DFT results

HSE06 gives K2HgZnF6 (space group Fm-3m) a calculated energy band gap of 3.72 eV. HSE06 predicts that In2ThCl6 (space group P21/c) has a calculated energy band gap of 4.29 eV. HSE06 predicts that NdDy3S6 (space group P21/m) (remark: 4f levels left out) has a calculated energy band gap of 1.81 eV. HSE06 gives CsCmO3 (space group Pm-3m) a calculated energy band gap of 0.00 eV. HSE06 predicts that K2HoErTe4 (space group P2/m) (remark: 4f levels left out) has a calculated energy band gap of 1.93 eV. HSE06 predicts that NaIn2I3 (space group Immm) has a calculated energy band gap of 1.99 eV. r²SCAN predicts that Pt2Cu5Ga (space group Pbam) has a calculated energy band gap of 0.00 eV. HSE06 gives Na2Mg(CO3)2 (space group R-3) a calculated energy band gap of 6.58 eV. HSE06 gives C6H7BrN2O3Pb (space group P21/c) a calculated energy band gap of 3.06 eV. HSE06 predicts that C4O8N8Cl4 (space group P21/c) has a calculated energy band gap of 2.60 eV. HSE06 gives Sb2AsSe2 (space group C2/m) a calculated energy band gap of 0.32 eV. HSE06 gives K3PbMg2Cl9 (space group P-3m1) a calculated energy band gap of 5.17 eV.